| crystal | symmetry | theory | volume [Å³/atom] |
|---|---|---|---|
| Bi2MgSe4 | Fd-3m, No. 227 | r²SCAN+rVV10 | 29.3 |
| Ca7Sb3N2 | Cmmm, No. 65 | r²SCAN | 24.2 |
| CaYS2 | P4/mmm | r²SCAN | 21.8 |
| KSrCuF6 | P312, No. 149 | r²SCAN | 15.9 |
| CsMnTiS3 | P-1, No. 2 | r²SCAN | 24.1 |
| SrNb6Sn6 | P6/mmm | r²SCAN | 21.9 |
| Fe6Ni5Ga | Immm, No. 71 | r²SCAN | 11.4 |
| Ba2Fe2As4O11 | I4/mcm, No. 140 | r²SCAN+U | 16.1 |
| MgAsS3 | C2/m, No. 12 | r²SCAN+rVV10 | 21.8 |
| PdCu7 | Fm-3m, No. 225 | r²SCAN | 12.0 |
| Zr3Zn3C | Fd-3m, No. 227 | r²SCAN | 16.1 |
| C12H12Br4O2 | C2/c, No. 15 | r²SCAN+rVV10 | 11.8 |
| MnNi6Sn | P-6m2, No. 187 | r²SCAN | 12.0 |
| SrVF7 | P21/m | r²SCAN | 12.2 |
| Zr6C2O3N | C2/m, No. 12 | r²SCAN | 12.5 |
| PtZn2Ga | P63/mmc, No. 194 | r²SCAN | 15.6 |